Calculations on Ce4Se3Sn (I4/mmm) with r2SCAN+rVV10 yield an EF-referenced center of mass of the occupied Sn 5p partial DOS of -1.64 eV, a 4p orbital population per Se atom (occupied states) of 4.5 and an EF-referenced center of mass of the occupied Se 4p partial DOS of -4.24 eV. Calculations on WO(P2O7) (Pnma) with r2SCAN+rVV10 yield a 5d orbital population per W atom (occupied states) of 3.1, an occupied W 5d band centre relative to the VBM of -4.93 eV, a 3p orbital population per P atom (occupied states) of 1.1, an occupied P 3p band centre relative to the VBM of -5.84 eV, a 2p orbital population per O atom (occupied states) of 4.9 and an occupied O 2p band centre relative to the VBM of -3.28 eV. Calculations on BaGeO6Pt (P312) with r²SCAN yield an average spin moment ms per Pt site including the moments it induces of 2 μ_B. Calculations on La3MgPt (C2/m) with r²SCAN yield a bulk modulus of 36 GPa. Calculations on AlIn4Mg3 (I4/mmm) with r²SCAN yield a bulk modulus of 49 GPa. With r²SCAN, we obtain for AgAu5Sb6 (C2/m) a reflectance (λ = 450 nm) of 78 %, a reflectance (λ = 550 nm) of 74 %, a reflectance (λ = 633 nm) of 79 % and a reflectance (λ = 650 nm) of 80 %. With r²SCAN, we obtain for YIrAs (I41md) a perceptual lightness L* of 75, a CIELAB a* (+ red, − green) of -7, a b* coordinate in CIELAB colour space of 7 and a metric chroma C*ab of 10. Calculations on Fe2O4Yb (C2/m) with r2SCAN+U yield an Yb 5d PDOS at EF (states/eV/Yb atom) of 0.005, an Yb 4f PDOS at EF (states/eV/Yb atom) of 3.36, a Fe 3d PDOS at EF (states/eV/Fe atom) of 0.50 and an O 2p PDOS at EF (states/eV/O atom) of 0.076.